| formula | symmetry | method | result |
|---|---|---|---|
| Sc5Cl8 | C2/m | r2SCAN+rVV10 | K0 28 GPa |
| CuRh₃Zr₄ | Pmmm | r2SCAN meta-GGA | minimum Zr–Rh interatomic distance 2.81 Å; minimum Zr–Cu interatomic distance 2.82 Å |
| Cu₂KH₃ | Cmcm | r2SCAN meta-GGA | electron effective mass along [001] 0.25 m0; electron mass parallel to the a-axis 0.55 m0; conduction-band effective mass along b 0.68 m0 |
| Ga₄Mg₇La₃ | C2/m | r2SCAN meta-GGA | unscreened Drude plasma energy 2.50 eV; lowest unscreened intraband plasma energy over electric-field directions 2.07 eV; lowest volume plasmon energy Ep 12.12 eV; −ε′/ε″ (633 nm) 0.19; solar absorptivity of the opaque material 39 %; visible transmittance T_vis at a film thickness of 10 nm 23 % |
| Zn₂Rh₅FeB₂ | P4/mbm | r2SCAN meta-GGA | net magnetic moment μ 0.00 μ_B/atom |
| Ti₃PO | Cmcm | r2SCAN meta-GGA | formation enthalpy -1.83 eV atom⁻¹ |
| TaNi4Ga | C2/m | r2SCAN meta-GGA | reflectance dip wavelength 600 nm; dip reflectance 46 % |
| tetragonal perovskite VZnBi₂O₆ | - | r2SCAN+U | me* 0.41 m0 |